Calculated properties

Compound & Symmetry & Case & Theory & Remark & Result \\
\hline
gaseous AsHBr2⁺ & - & doublet, cation of: dibromoarsine & ωB97X-D3(BJ) & - & harmonic wavenumber (mode 1 of 6 in ascending order) 107 cm-1; harmonic wavenumber (mode 2 of 6 in ascending order) 335 cm-1; harmonic wavenumber (mode 3 of 6 in ascending order) 384 cm-1; harmonic wavenumber (mode 4 of 6 in ascending order) 562 cm-1; harmonic wavenumber (mode 5 of 6 in ascending order) 724 cm-1; harmonic wavenumber (mode 6 of 6 in ascending order) 2258 cm-1 \\
OH/H-terminated Ge(100)-(2×1) (one of each per dimer, all OH on the same side of the dimer row) & - & band of the bend of OH bonded to Ge (the lower in wavenumber of 2 such; one mode per cell) at the reacting site after the step O-H* + SiMe3(NMe2) → O-SiMe3* + HNMe2, 1.3 nm² per periodic cell & DFT-PBEsol & the product may have lower forms & harmonic wavenumber 877 cm-1 \\
monoclinic InGaZnO$_{4}$ (IGZO) & No. 10 & Zn-Si pair (Zn$_{Ga}$–Si$_{Ga}$), Ga and Zn ordered in rows, charge 0, C1 symmetry, local vibrational mode: the 3rd highest of 4, mostly of atoms other than the defect's Si & DFT-r2SCAN & its lab check passed, but had no case like this & harmonic wavenumber 809 cm-1; harmonic wavenumber (³⁰Si in place of ²⁸Si at the defect's Si) 808 cm-1; harmonic wavenumber (¹⁸O in place of ¹⁶O at an O 1.68 Å from the defect's Si) 800 cm-1 \\
a-SiO$_{2}$ surface at a coverage of 4.1 OH/nm² & - & band of the twist of CH2 bonded to C and Si (mixed with the rock of CH3 bonded to C; the higher in wavenumber of 2 such; one mode per cell) at the reacting site after the step O-H* + Si(nPr)(OMe)3 → O-Si(nPr)(OMe)2* + MeOH, 1.5 nm² per periodic cell & DFT-PBEsol & such values missed their lab check in r2SCAN+rVV10; one small patch, and a learned potential made the glass; the product may have lower forms & harmonic wavenumber 1183 cm-1 \\